- Li3Ti4Cr2O13 [C2/m]: PBE+U volume 11.8 Å³/atom
- ZrWN2 [P-6]: SevenNet-l3i5 (machine-learned potential) volume 12.1 Å³/atom
- Mo4Al2CO [P-3m1]: DFT-PBE volume 13.2 Å³/atom
- Ti6IrPd [P-6m2]: SevenNet-l3i5 (machine-learned potential) volume 16.3 Å³/atom